Calculated properties

Li_Pd in MnP-type palladium monosilicide [Pnma] (1 out of 16) was studied in PBEsol, where its ΔE_sub equals 1.25 eV.
SrMg2Rh2 [P4/mbm] was studied in PET-MAD-S 1.6 (machine-learned potential), where its elastic constant C44 equals 23.69 GPa, its Poisson's ratio (Hill) equals 0.312, its speed of sound (longitudinal, polycrystalline) equals 4.332 km/s, its aggregate shear-wave velocity VS equals 2.266 km/s and its Debye temperature (elastic) equals 283.3 K.